Calculated properties

monoclinic LaMg3Zn (P21/m, #11) was studied in DFT (r2SCAN), where its formation enthalpy equals -0.1 eV/atom.
Within r2SCAN+rVV10, C10H22Cl2N2O4 (P-1) is found to have a formation enthalpy of -0.4 eV/atom.
Within DFT (r2SCAN), rhombohedral Mg7In6 (R-3m, #166) is found to have a formation enthalpy of 0.0 eV/atom.
Within DFT (r2SCAN), orthorhombic Y2ScNiCu2Al3 (Amm2, #38) is found to have a formation enthalpy of -0.5 eV/atom.
rhombohedral Ti2Cr3Co (R-3m, #166) was studied in DFT (r2SCAN), where its formation enthalpy equals 0.0 eV/atom.
Within DFT (r2SCAN), tetragonal CaNbIr (P4/nmm, #129) is found to have a formation enthalpy of -0.5 eV/atom.
tetragonal La3Ni4P4O2 (I4/mmm, #139) was studied in DFT (r2SCAN), where its formation enthalpy equals -1.7 eV/atom.
Within DFT (r2SCAN), trigonal Hf2Ni6Al (P-3m1, #164) is found to have a formation enthalpy of -0.5 eV/atom.
Within DFT (r2SCAN), FePd5Au6 (Immm) is found to have a formation enthalpy of -0.1 eV/atom.
orthorhombic Ba6MgAl2 (Immm, #71) was studied in DFT (r2SCAN), where its formation enthalpy equals -0.1 eV/atom.
orthorhombic CsNaPtP2 (Cmcm, #63) was studied in r2SCAN+rVV10, where its formation enthalpy equals -0.6 eV/atom.
Within r2SCAN+rVV10, tetragonal Na2TlInSe4 (I-4, #82) is found to have a formation enthalpy of -0.8 eV/atom.
Within DFT (r2SCAN), Sc3SnO (P4/mbm) is found to have a formation enthalpy of -1.6 eV/atom.
Within DFT (r2SCAN), rhombohedral Np3CmO8 (R-3m, #166) is found to have a formation enthalpy of -3.6 eV/atom.
orthorhombic Ti6CrIr5 (Cmmm, #65) was studied in DFT (r2SCAN), where its formation enthalpy equals -0.8 eV/atom.
Within DFT (r2SCAN), Sc2Rh5Ir (Pbam) is found to have a formation enthalpy of -0.7 eV/atom.